Calculated properties

At the r2SCAN level, MnCoNi14 (space group Amm2) (-3.6% uniaxial strain along [010]) shows a volume of 10.5 Å³/atom.